DFT results

Within B3LYP-D4/C-PCM, the transition state in the aqueous cleavage of the Zn-O bond of Zn(OH)(H2O)2-OZn(OH)(H2O)2 (a cluster model of an oxide of In, Ga, Zn or Sn, such as IGZO or ITO) by water (helped by NH3) (3 further explicit waters, etchant at 1 mol/L, hydrolysis; at this point: Zn-O breaks) is found to have a Zn-O distance (bond to the leaving group) of 2.955 Å and a magnitude of the imaginary frequency of 136 cm-1. Within r²SCAN-D4//ωB97X-D3(BJ), the gas-phase dissociation SiMe3(OMe) → SiMe3 + OCH3 (remark: not checked against measurements) is found to have a bond dissociation energy at 0 K of 4.70 eV. Within optB88-vdW//r²SCAN+rVV10, the reaction N-H* + Mo(NtBu)2(NMe2)2 → N-Mo(NtBu)(NHtBu)(NMe2)2* (Mo(NtBu)2(NMe2)2 = bis(tert-butylimido)bis(dimethylamido)molybdenum) on AlN(0001) with every outermost Al atom capped, 75% by NH2 and 25% by NH3 (1.00 nm² cell) (remark: r2SCAN+rVV10 missed its lab check on barriers; a lower path may exist; crowded by its periodic images; the polar slab has an unscreened field; the saddle may be that of another motion) is found to have an activation barrier (from the adsorbed state) of 2.00 eV and a transition-state energy (relative to the separated reactants) of 0.71 eV. Mo(CO)4(ads) on Mo(111) was studied in rev-vdW-DF2, where its net Bader charge on the adsorbate equals -2.45 e, its work function change on adsorption (one adsorbate per 1.2 nm²) equals 0.71 eV and its highest harmonic wavenumber of the adsorbate equals 1798 cm-1. In the lab, Ni12P5 (I4/m) shows a = 8.646 Å (LT, Ni12P5 type, powder, X-ray diffraction). Ni12P5 (space group I4/m) was studied in r²SCAN, where its lattice constant a equals 8.540 Å and its lattice constant c equals 5.023 Å. N on O's site in amorphous In-Ga-Zn oxide (In:Ga:Zn = 3:2:1) (charge -1, as a nitride ion, with N bonded to In at 2.12 Å, In at 2.16 Å, In at 2.25 Å, In at 2.25 Å) was studied in r²SCAN (remark: a learned potential made the glass), where its highest harmonic wavenumber of the defect's atoms, with the host held equals 578 cm-1 and its Bader charge of that N equals -1.50 e. The reaction O-ZrCl3* + NH3 → O-ZrCl2(NH2)* + HCl (co-reactant's ligand exchange; following O-H* + ZrCl4 → O-ZrCl3* + HCl; the grafted Zr is bonded to one O and one OH of the surface) on α-cristobalite SiO2(101) with 4.9 single silanols per nm² (1.63 nm² cell) was studied in transition-state theory on r²SCAN+rVV10 (remark: this method missed its lab check on barriers; the products lie above the transition state), where its log10 of the rate of crossing the barrier in s⁻¹ (from the gas at 1 Torr, per free site, 300 °C) equals -2.2, its log10 of the rate of crossing the barrier in s⁻¹ (from the gas at 1 Torr, per free site, 400 °C) equals -1.5, its log10 of the rate constant of crossing the barrier in s⁻¹ (from the adsorbed state, 100 °C) equals -8.9, its log10 of the rate constant of crossing the barrier in s⁻¹ (from the adsorbed state, 200 °C) equals -4.2, its log10 of the rate constant of crossing the barrier in s⁻¹ (from the adsorbed state, 300 °C) equals -1.1 and its log10 of the rate constant of crossing the barrier in s⁻¹ (from the adsorbed state, 400 °C) equals 1.1. a van der Waals stack of 3 MoSe2 monolayers in an AbA–CaC–AbA arrangement (sites lettered from the bottom, anions in capitals, doped by two symmetric gates, carriers at 300 K, atoms held fixed, steps are vacuum above minus below, each extrapolated to the plane midway between the outermost atoms) was studied in rev-vdW-DF2 (remark: the same calculation in r2SCAN+rVV10 missed its lab check), where its electrostatic potential step with 3×10¹³ electrons per cm² equals 0.0 mV. Within rev-vdW-DF2//r²SCAN+rVV10, the reaction OH* + MeSO3H → O3SMe* + H2O (surface group's replacement) on hydroxylated β-Ga2O3(010), with 5.8 terminal OH and 5.8 bridging OH per nm² (1.37 nm² cell) (remark: not checked against measurements) is found to have an adsorption energy before reaction (negative if bound) of -0.93 eV, a reaction energy (from the separated reactants to the separated products) of -0.77 eV, a reaction energy (from the separated reactants to the adsorbed products, before desorption) of -1.46 eV and a desorption energy of the gaseous product of 0.69 eV. Within PW6B95-D3(BJ)//ωB97X-D3(BJ), an intermediate of the gas-phase reaction Hf(CH3O)3Cp + Si(NH2)4 → Hf(CH3O)2(NH2)Cp + Si(NH2)3(OCH3) (singlet, with both the old and the new bonds; second reactant: a molecular model of an amino group; surface modeled: silicon nitride) (remark: not checked against measurements) is found to have an enthalpy at 298 K relative to the separated reactants of -65.2 kJ/mol. the reaction CH3CHC* → CH2CHC* + H* on hexagonal MoSi2(10-11) was studied in non-spin-polarized r²SCAN+rVV10//rev-vdW-DF2 (remark: the same calculation in rev-vdW-DF2 missed its lab check; these minima needn't be the lowest), where its forward barrier from the local minimum just before the transition state equals 1.442 eV and its reverse barrier from the local minimum just after the transition state equals 0.802 eV. Within HSE06, V_O–N complex near the a-SiO2/a-InGaZnO4 interface (0.8 Å into the amorphous InGaZnO4 from interface 1) (remark: one site in one model; the glass itself may hold the carrier; this method missed its lab check) is found to have a transition level above valence band of amorphous InGaZnO4 (0/-1) of 2.18 eV. A Ga atom (neighbours O at 1.82, 1.83, 1.84 and 1.92 Å; nearest metal In at 2.77 Å) in amorphous InGaO_x (In/Ga = 1/1) (defect-free, quenched sample 3) was studied in r²SCAN ΔSCF (remark: not checked against measurements; a learned potential made the glass), where its core-level Ga 2p binding-energy shift (relative to its element's mean in the defect-free film) equals 0.11 eV. Within r²SCAN, an O vacancy holding one H (charge -1; with two electrons trapped on metals) in amorphous multicomponent oxide with In, Ga and Zn cations in a mole ratio of 10:1:1 (remark: not checked against measurements; a learned potential made the glass; without the cell's charged background, about 0.2 eV higher per unit of positive charge; with the core hole its sign may differ; most sites may ionize in a larger cell; some sites include a lasting rearrangement of the glass; most sites are probably less stable than at charge +1) is found to have an initial-state O 1s binding-energy shift (averaged over the O within 4 Å of the defect, relative to the same atoms without it, mean over 9 sites) of 0.01 eV, an initial-state O 1s binding-energy shift (averaged over the O within 4 Å of the defect, relative to the same atoms without it, lowest of 9 sites) of -0.11 eV and an initial-state O 1s binding-energy shift (averaged over the O within 4 Å of the defect, relative to the same atoms without it, highest of 9 sites) of 0.21 eV. the appearance of F⁺ from gaseous IF3 under electron impact (co-products: IF2 + 2 e⁻) was studied in PBE0-D3(BJ)//ωB97X-D3(BJ) (remark: not checked against measurements), where its thermochemical threshold energy at 0 K equals 20.31 eV. An O atom (bonded to 1 In, 1 Ga and 2 Zn; 3.90 Å from the defect) at interstitial H (charge -1; as a hydroxyl; nearest metals Zn at 2.4 Å, Zn at 2.5 Å, In at 2.6 Å, In at 2.6 Å and In at 2.7 Å) in amorphous In-Ga-Zn oxide (In:Ga:Zn = 2:1:3) was studied in r²SCAN (remark: such values missed their lab check; a learned potential made the glass; metals trap two of the electrons, and in HSE06 such forms are almost never as stable as charge +1; includes a lasting rearrangement of the glass), where its quadrupole coupling C_Q of ¹⁷O equals 2.11 MHz and its field-gradient asymmetry η equals 0.73. Within B3LYP-D4/C-PCM, the reaction of H3O⁺(aq) with the SiO2 model cluster Si(OH)3-OSiH3 that hydrolyzes the Si–O bond (3 further explicit waters, etchant at 1 mol/L, associative path) (remark: this method missed its lab check; probably too high, as the hydronium must stay beside the bond) is found to have a Gibbs energy rise at 25 °C (between the two points that set ωB97M-V's barrier) of 94.7 kJ/mol. Ti on Si's site next to interstitial H in β-Si3N4 (space group P63/m) (charge 0, spin 1/2, about Cs symmetry, nucleus: Si with 4 N at 1.67 to 1.74 Å, 3.2 Å from the atom with the most spin) was studied in DD-PBE0 on HSE06 geometries (remark: the isotropic part lacks core polarization), where its isotropic ²⁹Si hyperfine coupling a equals -32.0 MHz and its axial ²⁹Si hyperfine coupling b (A∥ = a + 2b) equals -1.93 MHz. The band of the symmetric Ge-H stretch of GeH3 bonded to Ge (one mode per cell) at the reacting site before the step GeH3* → GeH* + H2(g) (at the two atoms of one dimer (Ge-GeH3 and Ge-H)) on Si(001)-(2×1) surface terminated with hydrogen except at the reaction site (2.4 nm² cell) was studied in rev-vdW-DF2 (remark: not checked against measurements), where its infrared intensity (per cell, field normal to the surface) equals 36 km/mol. Within r²SCAN, an O atom (bonded to 3 In and 1 Zn; 2.89 Å from the defect) at interstitial H (charge -1; as H on metal; nearest metals Zn at 1.7 Å, Zn at 1.8 Å, In at 2.4 Å, In at 3.2 Å and Ga at 3.2 Å) in amorphous multicomponent oxide with In, Ga and Zn cations in a mole ratio of 4:2:3 (remark: not checked against measurements; a learned potential made the glass; usually not the lowest form at this charge; includes a lasting rearrangement of the glass; without the cell's charged background, about 0.2 eV higher per unit of positive charge; with the core hole its sign may differ) is found to have an initial-state O 1s binding-energy shift (relative to its element's mean in the defect-free film) of -0.02 eV and an initial-state O 1s binding-energy shift (relative to the same atom without the defect) of -0.04 eV. Within r²SCAN+rVV10, a free-standing (001) slab of nonpolar orthorhombic (Pbcn) Hf0.5Zr0.5O2 with 6 cation layers (indexed on a 5.0 × 5.7 × 5.2 Å cell, Hf and Zr in alternate planes, with 1 H2O taken up on each face per 28 Å² cell) (remark: not checked against measurements; sensitive to the arrangement of H) is found to have a magnitude of the difference between its faces' vacuum levels of 0.00 eV and a change in ionisation energy from the bare film (from the bulk band edge, mean of both faces) of -0.87 eV. Within ωB97M-V/C-PCM//B3LYP-D4, the wet-etch step in which aqueous HF breaks the Al-N bond of [Al(OH)3-NH2]⁻ (model cluster for AlN at high pH) (3 further explicit waters, etchant at 1 mol/L, a path on which the metal first binds the new group) (remark: this method missed its lab check; the metal has fewer neighbors than in many solids, so may react far more easily than its film; the metal may hold too few waters; ωB97M-V's barriers on metals are below measured ones) is found to have a Gibbs energy barrier at 25 °C (largest rise from the reactants or any minimum reached first) of 8.1 kJ/mol and a log10 of the Eyring rate per bond in s⁻¹ (25 °C, 1 mol/L of etchant) of 11.4. Within rev-vdW-DF2, CCHCHCCHCC* → CHCHC* + CCHCC* on Ru(10-15) (remark: not checked against measurements) is found to have a reaction energy (each species adsorbed separately) of 0.14 eV. gaseous C2H3F (name: fluoroethylene) was studied in B2GP-PLYP-D3(BJ)//ωB97X-D3(BJ), where its vertical ionization energy equals 10.49 eV and its adiabatic ionization energy equals 10.14 eV. Gd replacing Hf (Gd_Hf) in t-HfO2 (with the pure elements as reservoirs) was studied in rev-vdW-DF2 with HSE06 band edges (remark: the guest's 4f shell is frozen; not checked against measurements), where its formation energy with Fermi level in mid gap equals 0.64 eV and its most stable charge with Fermi level in mid gap equals -1 e. The reaction Sn* + HfCl4(g) → [1 Hf in Sn's place]* + SnCl4(g) at a top Sn atom (originally bonded to 5 O) on bare (110) surface of rutile SnO2 (1.29 nm² cell) was studied in HSE06-D3(BJ)//r²SCAN+rVV10 (remark: not checked against measurements; sensitive to the slab's thickness), where its reaction energy of the conversion equals -1.18 eV. Within r²SCAN, interstitial O in amorphous In-Ga-Zn oxide (In:Ga:Zn = 3:1:2) (at a site where it rests at charge 0 as a peroxide ion, with O bonded to Ga at 1.95 Å, Zn at 2.38 Å, and O bonded to Zn at 1.98 Å, In at 2.40 Å, In at 2.50 Å, Fermi level at the conduction band minimum, against ½O2) (remark: a learned potential made the glass; not checked against measurements, and a related check on crystals missed; one site in one model; includes a lasting rearrangement of the glass) is found to have a formation energy (charge -2) of -0.80 eV. Within LAK, CuNbTe2 (space group #11) (r2SCAN structure, axes b < a < c) is found to have a mean Fermi velocity of 3.48 ×10⁵ m/s. H interstitial in amorphous In-Zn-O (In:Zn = 1:1) (charge -1, as a hydroxyl whose O is bonded to Zn at 1.99 Å, In at 2.20 Å, In at 2.27 Å, with the next O 1.48 Å from H) was studied in r²SCAN (remark: a learned potential made the glass; this method's wavenumbers just missed their lab check), where its harmonic O-H stretch wavenumber equals 2580 cm-1, its O-H bond length equals 1.023 Å and its Bader charge of H equals 0.60 e. The reaction H(g) + Cl* → HCl(g) (abstraction by a radical) at a surface Si atom at a step's edge on otherwise hydrogen-terminated 4H-SiC(000-1) surface with steps one bilayer high (a neighbouring Si bears H, 2.62 nm² cell) was studied in transition-state theory on ωB97M-V//r²SCAN+rVV10 with a CCSD(T) cluster correction (remark: r2SCAN+rVV10 missed its lab check on barriers), where its log10 of the rate of crossing the barrier in s⁻¹ (from the gas at 1 Torr, per free site, 1100 °C) equals 2.6, its log10 of the rate of crossing the barrier in s⁻¹ (from the gas at 1 Torr, per free site, 1350 °C) equals 3.1 and its log10 of the rate of crossing the barrier in s⁻¹ (from the gas at 1 Torr, per free site, 1600 °C) equals 3.4. Within B2GP-PLYP-D3(BJ)//ωB97X-D3(BJ), the dissociative attachment process e + Ta(SiH3)Cl4 → Cl⁻ + Ta(SiH3)Cl3 in the gas phase (remark: not checked against measurements) is found to have a thermochemical threshold energy at 0 K of 0.46 eV. An As interstitial defect (As_i) in ScAl7N8 (space group #8) (an ordered alloy) was studied in r²SCAN (remark: the spin is unsure; a lower state may be missing), where its unpaired electrons (charge +5) equals 0.0, its unpaired electrons (charge +3) equals 0.0, its unpaired electrons (charge +1) equals 2, its unpaired electrons (charge 0) equals 1, its unpaired electrons (charge -1) equals 0.0 and its local moment on the As atom (charge +1, in its PAW sphere) equals 0.53 μB.